| Compound | Space group | Case | Functional | Mean atomic volume [Å3/atom] |
|---|---|---|---|---|
| AgInAu₂Sn | P3m1, no. 156 | - | DFT-PBE | 23 |
| W₂MoS₃Se₃ | Cm, no. 8 | under biaxial strain of -0.75% in the (001) plane | GFN1-xTB (tight binding) | 18 |